Computed values

We ran ωB97M-V//ωB97X-D3(BJ) on the gas-phase dissociation GeHMeCl2⁺ → GeHCl2 + CH3⁺ (remark: not checked against measurements) and found that its dissociation energy at 0 K is 2.54 eV.